First-principles data

| compound | symmetry | case | functional | remark | result | observed |
|---|---|---|---|---|---|---|
| Zn2SnSiO6 | C2, no. 5 | bismuth substituting for tin, substituted fraction x = 1/4 | GGA-PBEsol | - | computed widest DOS gap near the Fermi level EF 1.405 eV; computed gap between the highest occupied and lowest unoccupied levels 0.049 eV | - |
| LaTa2Ir2 | I4/mmm, no. 139 | - | r²SCAN | - | unit-cell parameter a 4.458 angstrom; c-axis lattice parameter 10.70 angstrom | - |
| Ir2Sn | Pnma, no. 62 | - | PET-MAD-S 1.6 (machine-learned potential) | - | formation energy per atom 0.03 eV atom⁻¹ | - |
| NbMoSe2Te2 | P-6m2, no. 187 | neutral niobium vacancy, 24-atom host supercell | LDA | - | DOS near EF (about ±0.4 eV) 0.532 states/eV per atom | - |
| MnAu3 | P6_3/mmc, no. 194 | - | GGA-PBEsol | not the ground state | DOS near EF (about ±0.2 eV) 0.479 states/eV per atom; spin polarization around the Fermi energy -33.82 %; max. atomic spin moment ms 4.125 μB | - |
| MgCr3Fe2O8 | R3m | neutral Fe vacancy (4-fold site), 28-atom cell | r²SCAN | - | DOS near EF (about ±0.4 eV) 0.241 states/eV per atom; spin polarization around the Fermi energy 88.06 %; total spin moment per cell 22 μB; max. atomic spin moment ms 3.988 μB | - |
| Y3Zn2Ga4 | C2/m, no. 12 | indium substituting for gallium (next to 2 Ga and 1 Zn), substituted fraction x = 1/12 | r²SCAN | - | unit-cell parameter a 10.68 angstrom; unit-cell parameter b 4.346 angstrom; c-axis lattice parameter 8.400 angstrom; average of the 3 shortest interatomic distances from the doping site 2.630 angstrom; volumetric strain based on volume per atom 1.485 % | - |
| Al8As7Sb | Pmm2, no. 25 | - | HSE | - | computed widest DOS gap near the Fermi level EF 1.635 eV; computed gap between the highest occupied and lowest unoccupied levels 1.635 eV | - |
| hcp silver | - | substitutional lead, substituted fraction x = 1/36 | GGA-PBEsol | - | unit-cell parameter a 2.880 angstrom; c-axis lattice parameter 4.715 angstrom; average of the 12 shortest interatomic distances from the doping site 2.939 angstrom; volumetric strain based on volume per atom 1.288 % | - |
| HfTi5C3N3 | P4mm, no. 99 | - | HSE | - | DOS near EF (about ±0.4 eV) 0.253 states/eV per atom | - |
| Mg3SnSSe3 | Cm | - | WC | - | volume per atom 21.8 A^3/atom | - |
| (010) Ti6MoCo5 surface | Cmmm, no. 65 | 12.5 Å thick film | vdW-DF-C09 | doubtful: it includes the strain energy of another functional's geometry | E_surf 2.54 J/m² | - |
| MgZnO2 | I-42d, no. 122 | manganese substituting for zinc, biaxial ε∥ = +0.75% on (001), doping level 1/8 | GW (G₀W₀@r²SCAN) | doubtful | computed widest DOS gap near the Fermi level EF 2.488 eV | Mg0.5Zn0.5O (alloy): band gap 4.5 eV (film, metastable solid solution) |
| MgPd2Ga | P4/mmm, no. 123 | neutral interstitial hydrogen atom, 32-atom supercell, elemental reference states | PET-OMat-S (machine-learned potential) | doubtful: it relaxed to a cell whose proportions differ from the given one's by over 8% | formation enthalpy 0.65 eV | - |
| LaCu2Si2 | Fmmm, no. 69 | - | HSE | - | volume per atom 17.2 A^3/atom | - |
| Ba2LaRuS3O3 | Fmm2, no. 42 | - | r²SCAN | - | crystallographic density Dx 5.228 g/cm³; ⟨dNN⟩ 2.356 angstrom; unit-cell parameter a 8.438 angstrom; unit-cell parameter b 10.26 angstrom; c-axis lattice parameter 9.669 angstrom; average O nearest-neighbor distance 1.947 angstrom | - |
| ScTl2InBr6 | R3, no. 146 | neutral scandium antisite on the thallium site (site 2 of 2), 30-atom host supercell | GGA-PBEsol | doubtful: the moment doesn't fit the electron count, so bands are partly filled on this k-mesh | total spin moment per cell 1.784 μB; max. atomic spin moment ms 0.511 μB | - |
| Ta4Ga2C | - | (100) film, about 7 Å thick (on the ordered crystal's own axes), with Nb for the outermost Ta | GGA-PBEsol | - | work function φ 4.28 eV | - |
| tetragonal zircon bismuth vanadate | I4_1/amd, no. 141 | cobalt substituting for bismuth, substituted fraction x = 1/8 | r²SCAN | - | computed widest DOS gap near the Fermi level EF 1.075 eV; computed gap between the highest occupied and lowest unoccupied levels 1.075 eV | - |
| (100) Sr2CuCrO3S surface | P4/nmm, no. 129 | 3.9 Å thick film | HSE | - | max. atomic spin moment ms 2.467 μB | - |
| L12 trinickel silicide | - | gold substituting for silicon, substituted fraction x = 1/8 | MS0 | - | substitution energy 2.76 eV | - |
| (110) V2CrCo surface | P4/mmm, no. 123 | 8.1 Å thick film | GGA-PBEsol | - | net spin moment 0.04 μ_B/atom | - |
| TaNb2Co9 | P4/mmm, no. 123 | neutral niobium vacancy, 48-atom supercell, elemental reference states | GGA-PBEsol | - | formation enthalpy 4.44 eV | - |
| murdochite-type Mg6MnO8 | - | neutral oxygen vacancy (5-fold site), 30-atom supercell, elemental reference states | r²SCAN | - | formation enthalpy 5.62 eV | - |
| SiGe | P4122 | (001) surface, 4.2 Å film, hydrogen-capped | HISS | - | electron affinity 2.66 eV | - |
| (100) Co2Pd2Ni5 surface | C2/m, no. 12 | 10.2 Å thick film | EAM (force field) | - | E_surf 2.13 J/m² | - |
| LaAuS2 | Pc | Se substituting for S (next to 2 Au), 1 in 16 | DD-r²SCANH | - | computed widest DOS gap near the Fermi level EF 3.062 eV; computed gap between the highest occupied and lowest unoccupied levels 3.062 eV | - |
| MgIrP | P31m, no. 157 | - | r²SCAN+rVV10 | - | DOS near EF (about ±0.4 eV) 0.226 states/eV per atom | - |
| (100) HfPt8 surface | I4/mmm, no. 139 | 16.8 Å thick film | HSE | - | work function φ 5.14 eV | - |
| MgZrPd2 | Fm-3m, no. 225 | - | r²SCAN+D3(BJ)-ATM | - | formation energy per atom -0.71 eV atom⁻¹ | - |
| L12 MnPd3 | - | - | MVS | doubtful | average vF 3.645 10⁵ m/s | - |
| Ni2In3 | P-3m1 | Ti substituting for In (11-fold site), 1 in 18 | HSE | - | DOS near EF (about ±0.4 eV) 0.284 states/eV per atom | - |